When a neutral gallium-on-aluminum antisite (GaAl) in Ga3AlAs4 (P3m1, No. 156) (32-atom cell, μ_i = μ_i(pure element)) is calculated with DFT (LDA) (remark: doubtful), the defect formation energy is 0.36 eV. When TiMoS4 (Cm, No. 8) is calculated with PBE+D3(BJ), the density of states within about 0.2 eV of the Fermi level is 0.572 states/eV per atom. When the NbCo2Al (110) surface (P4/mmm, No. 123) (7.9 Å thick) is calculated with DFT-PBE, the computed band gap is 0.00 eV. We ran DFT-PBEsol on the CoMnN2 (11-20) surface (R3m, No. 160) (8.9 Å thick) (remark: doubtful) and found that its density of states within about 0.2 eV of the Fermi level is 0.577 states/eV per atom. We ran DFT-r2SCAN on the PdPb2 (101) surface (I4/mcm, No. 140) (6.7 Å thick) (remark: doubtful: it includes the strain energy of another functional's geometry) and found that its surface energy is 0.57 J/m2. We ran LAK on the anatase-type stannic oxide (001) surface (I41/amd, No. 141) (20.8 Å thick) and found that its electron affinity is 6.24 eV. In the lab, SnO2 (P42/mnm) shows an electron affinity of 4.45 eV. When the (001) surface of IrRh2Al3 (C2/m) (6.3 Å film) is calculated with DFT-PBE, the work function is 4.71 eV. We ran DFT-r2SCAN on the hexagonal tungstic oxide (11-20) surface (P6/mmm, No. 191) (12.4 Å thick) and found that its electron affinity is 6.28 eV. Measurements on WO3 (P21/c) find an electron affinity of 6.4 eV. We ran DFT-PBE on the (110) face of HfZrO4 (hafnium zirconate) (I41/a, No. 88) (7.1 Å thick) and found that its ionization energy is 5.70 eV. We ran DFT (LDA) on the AuIn2 (110) surface (Fm-3m, No. 225) (11.6 Å thick) and found that its work function is 4.35 eV. We ran DFT-PBE on Y2TaNbO8 (P2, No. 3) and found that its mean electron mass is 2.65 m_e. When CoFe (Imma, No. 74) is calculated with DFT-r2SCAN, the net moment is 2.31 μB/atom. In the lab, CoFe (Pm-3m) shows a saturation moment per atom of 2.4 μB (nearly complete atomic order). We ran DFT-PBEsol on V2TaNbO8 (Pmm2, No. 25) and found that its energy of formation is -2.51 eV/atom. When a nanosheet of InGa2Se3 is calculated with DFT-PBE (remark: doubtful: it includes the strain energy of another functional's geometry), the energy of mixing from GaSe and InSe as such sheets is 10.83 meV/atom. When a nanosheet of PbZnTe2 (P63mc, No. 186) (1-layer slab) is calculated with PET-OMat-S+D3(BJ) (machine-learned potential), the cleavage energy is 0.33 J/m2. When the beta-digallium triselenide (010) surface (Cc, No. 9) (12.0 Å thick) is calculated with DFT-PBE, the computed band gap is 1.30 eV. Experimentally, bulk Ga2Se3 (β, Cc) has a band gap of 1.98 eV (300 K, electrical). We ran DFT-PBEsol on the Zn5S3SeTe (100) surface (Imm2, No. 44) (7.9 Å thick) and found that its electron affinity is 3.66 eV. We ran DFT-PBEsol on Cd2MgZnS3Te (Pm, No. 6) and found that its volume is 24.9 Å³/atom. We ran DFT-r2SCAN on W2CrMoO12 (Pmm2) and found that its density of states within about 0.4 eV of the Fermi level is 0.101 states/eV per atom. When the α-cristobalite-like carbon dioxide (001) surface (4.2 Å thick) is calculated with PBE+D4, the electron affinity is 3.83 eV. We ran DFT-r2SCAN on a neutral niobium vacancy (VNb) in Hf2NbCN2 (P3m1, No. 156) (24-atom cell, μ_i = μ_i(pure element)) and found that its defect formation energy is 2.45 eV. When a nanosheet of Sb2Se3 (antimony(III) selenide) (Pnma, No. 62) (thickness of 2 layers) is calculated with DFT (LDA), the electron affinity is 4.35 eV. When Sb2Se3 (Pnma) is measured, the electron affinity is 4.15 eV. We ran PBE+D3(BJ) on a nanosheet of 1T-SnSSe (1-layer slab) and found that its mean electron mass is 0.34 m_e. When Heusler MnCo2Si is calculated with DFT-PBEsol, the density of states within about 0.4 eV of the Fermi level is 0.386 states/eV per atom, the spin polarisation near the Fermi level is 57.78 % and the largest spin moment on one atom is 2.934 μB. When it is measured, the ordered moment is 3.6 μB (L21, for Mn).